At the DFT-PBE level, trigonal ordered Ga0.5Al0.5Sb in No. 156 shows a lowest optical-branch frequency at the BZ center (negative for an imaginary mode) of 43.82 1/cm.
According to DFT-r2SCAN, cubic TaPt3 in No. 221 has a lowest optical-branch frequency at the BZ center (negative for an imaginary mode) of 98.09 1/cm.